Computed values

We ran transition-state theory on optB88-vdW//r²SCAN+rVV10 on the reaction O-[C4H12NSi]* + Hf(NEtMe)4 → O-Hf(NEtMe)3* + [C4H12NSi]NEtMe (Hf(NEtMe)4 = tetrakis(ethylmethylamido)hafnium) at a full inhibitor layer of bis(dimethylamino)dimethylsilane (bound by SiMe2(NMe2)2 + H* → SiC4H12N* + C2H7N; 2.1 per nm²), less one molecule per cell, on amorphous SiO2 film surface with an areal OH density of 4.1/nm² (1.45 nm² cell, gas at 10 Pa) (remark: not checked against measurements; one patch of a glass that a learned potential made; the reference layer relaxed to a lower form; the slab has a lower form; with estimated vibrations) and found that its log10 of net reaction events per site per second at 150 °C, disregarding competing reactions is -13.3, its log10 of net reaction events per site per second at 250 °C, disregarding competing reactions is -11.4 and its log10 of net reaction events per site per second at 350 °C, disregarding competing reactions is -10.1. When the reaction HfCl4 → HfCl3* + Cl* at a full inhibitor layer of isopropanol (bound by iPrOH → C3H7O* + ½ H2; 3.8 per nm²), less one molecule per cell, on bare Ru(0001) (1.57 nm² cell, gas at 10 Pa) is calculated with transition-state theory on rev-vdW-DF2//r²SCAN+rVV10 (remark: not checked against measurements; a higher saddle may lie on the way; no saddle was found; the inhibitors move aside, over an unknown barrier; the product can fall back, so it assumes a further step that takes 1 s; the products lie above the transition state; with estimated vibrations), the log10 of net reaction events per site per second at 150 °C, disregarding competing reactions is -13.5, the log10 of net reaction events per site per second at 250 °C, disregarding competing reactions is -10.9 and the log10 of net reaction events per site per second at 350 °C, disregarding competing reactions is -9.2. When the reaction AlMe3 → AlMe2* + Me* (AlMe3 = trimethylaluminium) at a full inhibitor layer of aniline (bound by aniline → C6H6N* + ½ H2; 2.0 per nm²) on clean W(110) (1.48 nm² cell, gas at 10 Pa) is calculated with transition-state theory on optB88-vdW//r²SCAN+rVV10 (remark: not checked against measurements; the product can fall back, so it assumes a further step that takes 1 s; with estimated vibrations), the log10 of net reaction events per site per second at 150 °C, disregarding competing reactions is 1.3, the log10 of net reaction events per site per second at 250 °C, disregarding competing reactions is -1.8 and the log10 of net reaction events per site per second at 350 °C, disregarding competing reactions is -3.9. We ran transition-state theory on rev-vdW-DF2//r²SCAN+rVV10 on the reaction [C4H4N]* + HfCp(NMe2)3 → NMe2* + [C4H4N]Hf(C5H5)(NMe2)2 (HfCp(NMe2)3 = (cyclopentadienyl)tris(dimethylamido)hafnium) at a full inhibitor layer of pyrrole (bound by pyrrole + OH* → C4H4N* + H2O; 3.3 per nm²), less one molecule per cell, on amorphous HfO2 film surface with an areal OH density of 6.7/nm² (1.19 nm² cell, gas at 10 Pa) (remark: not checked against measurements; from a constrained structure, not a true saddle; one patch of a glass that a learned potential made; with estimated vibrations) and found that its log10 of net reaction events per site per second at 150 °C, disregarding competing reactions is -6.2, its log10 of net reaction events per site per second at 250 °C, disregarding competing reactions is -5.9 and its log10 of net reaction events per site per second at 350 °C, disregarding competing reactions is -5.7. When the reaction Cl* + BuSH → SBu* + HCl (BuSH = butanethiol) on (0001) face of beta-Si3N4 with a mixed termination of 6.0 Cl and 6.0 NH per square nanometre (1.50 nm² cell, gas at 10 Pa) is calculated with transition-state theory on HSE06-D3(BJ)//r²SCAN+rVV10 (remark: r2SCAN+rVV10 missed its lab check on sticking probabilities), the log10 of net reaction events per site per second at 150 °C, disregarding competing reactions is -20.8, the log10 of net reaction events per site per second at 250 °C, disregarding competing reactions is -17.1, the log10 of net reaction events per site per second at 350 °C, disregarding competing reactions is -14.6 and the log10 of net reaction events per site per second at 450 °C, disregarding competing reactions is -12.8. When the reaction TiCl4 → TiCl3* + Cl* at a full inhibitor layer of acetic acid (bound by AcOH → C2H3O2* + ½ H2; 5.6 per nm²), less one molecule per cell, on clean TiN(100) (1.78 nm² cell, gas at 10 Pa) is calculated with transition-state theory on optB88-vdW//r²SCAN+rVV10 (remark: not checked against measurements; from a constrained structure, not a true saddle; the product can fall back, so it assumes a further step that takes 1 s; with estimated vibrations), the log10 of net reaction events per site per second at 150 °C, disregarding competing reactions is -4.6, the log10 of net reaction events per site per second at 250 °C, disregarding competing reactions is -3.6 and the log10 of net reaction events per site per second at 350 °C, disregarding competing reactions is -3.6. We ran transition-state theory on rev-vdW-DF2//r²SCAN+rVV10 on the reaction GaCl3 → GaCl2* + Cl* on amorphous Al2O3 film surface with an areal OH density of 7.2/nm² (1.11 nm² cell, gas at 10 Pa) (remark: this method missed its lab check on sticking probabilities; a higher saddle may lie on the way; includes a surface proton's move; one patch of a glass that a learned potential made; other bonds change too; the product can fall back, so it assumes a further step that takes 1 s; the slab has a lower form) and found that its log10 of net reaction events per site per second at 150 °C, disregarding competing reactions is -4.4, its log10 of net reaction events per site per second at 250 °C, disregarding competing reactions is -3.6, its log10 of net reaction events per site per second at 350 °C, disregarding competing reactions is -3.2 and its log10 of net reaction events per site per second at 450 °C, disregarding competing reactions is -3.8.